DFT results

Within DFT-r2SCAN, Cs2Na3Br5 in C2/m is found to have a mean Cs-site bond distance (CN = 7) of 3.639 Å.